First-principles data

formula & space group & method & result \\
\hline
cubic VMnFeRu & F-43m, #216 & r²SCAN & volume-specific absorption cross-section σ_abs/V of a small sphere in H₂O (400–700 nm) 8.9 μm²/μm³; volume-specific absorption cross-section σ_abs/V of a small sphere in H₂O (700–1350 nm) 2.8 μm²/μm³ \\
rhombohedral AgNiF2 & R-3m, #166 & r2SCAN+U+rVV10 & 4d-projected local density of states at the Fermi level per eV per silver atom 0.020; 3d-projected local density of states at the Fermi level per eV per nickel atom 0.020; 2p-projected local density of states at the Fermi level per eV per fluorine atom 0.001 \\
monoclinic CrFe2Rh2 & C2/c, #15 & HSE06 & calculated band gap Eg 0.00 eV \\
monoclinic C7H9NO & Pc, #7 & r2SCAN+rVV10 & average atomic basin volume of carbon from Bader analysis 10.1 Å³; average atomic basin volume of hydrogen from Bader analysis 5.4 Å³; average atomic basin volume of oxygen from Bader analysis 15.8 Å³; average atomic basin volume of nitrogen from Bader analysis 14.9 Å³ \\
triclinic C24H34CoN2O10 & P-1, #2 & r2SCAN+rVV10 & ratio of bulk to shear moduli (K/G) 2.18; longitudinal elastic wave velocity (vl) 4.24 km s⁻¹; vt 2.26 km s⁻¹; Debye sound velocity vD 2.53 km s⁻¹; Debye temperature (ΘD) 370 K; lower limit of lattice thermal conductivity 1.2 W/(m K) \\
tetragonal NbPt2Cu & P4/mmm, #123 & r²SCAN & imaginary dielectric function ε2 (interband only) at 0.5 eV 57; imaginary dielectric function ε2 (interband only) at 0.75 eV 34; imaginary dielectric function ε2 (interband only) at 1 eV 33; imaginary dielectric function ε2 (interband only) at 1.25 eV 36; imaginary dielectric function ε2 (interband only) at 1.5 eV 34; imaginary dielectric function ε2 (interband only) at 2 eV 24 \\
Ta2TeSe3 & P-6m2 & r2SCAN+rVV10 & 5d-projected local density of states at the Fermi level per eV per tantalum atom 0.94; 5s-projected local density of states at the Fermi level per eV per tellurium atom 0.007; 5p-projected local density of states at the Fermi level per eV per tellurium atom 0.37; 4p-projected local density of states at the Fermi level per eV per selenium atom 0.12 \\
monoclinic CuAg2In2 & C2/c, #15 & r²SCAN & average atomic basin volume of copper from Bader analysis 13.8 Å³; average atomic basin volume of silver from Bader analysis 19.0 Å³; average atomic basin volume of indium from Bader analysis 20.8 Å³ \\